DFT results

CsRbPb2I6 (P4/mmm) was studied in PBE+D3(BJ), where its calculated direct gap E_g,dir equals 1.226 eV.
Within PBE+D3(BJ), cristobalite-type BAsO₄ (biaxially strained by +3% in the (001) plane) is found to have a calculated direct gap E_g,dir of 4.592 eV.
Within r2SCAN meta-GGA, rhombohedral GaInMg₃O₆ (R3m) is found to have a calculated bandgap energy of 2.8 eV.
tetragonal MnRbSb (P4/nmm) was studied in DFT (PBEsol), where its transverse wave speed c_T in a polycrystalline solid equals 1.699 km s⁻¹ and its θ_D from elastic constants equals 181.1 K.